clean (10-10)-oriented GaN surface, reaction N2H4(g) → N2H3* + H* (dissociative adsorption; N2H3 goes to the Ga atom and H to the N atom) at two bonded surface atoms (bare Ga and bare N), 1.32 nm² cell | r2SCAN+rVV10 | Bader atomic charge Q(Ga) of the reacting atom in the transition-state structure 1.66 e | Bader atomic charge Q(H) of the reacting atom in the transition-state structure 0.49 e